Calculations on a (001)-oriented surface of YZn3 (space group Pnma) (d_slab = 14.9 Å) with r2SCAN yield a surface energy σ of 1.3 J m⁻². With HSE06, we obtain for a (100)-oriented surface of LiAgMoO4 (space group I-4) (d_slab = 10.1 Å) a calculated energy band gap of 4.4 eV.